DFT results

cubic Rb₂CaPbBr₆ (space group Fm3̄m, No. 225) | vdW-DF-cx | theoretical E_g: 3.73 eV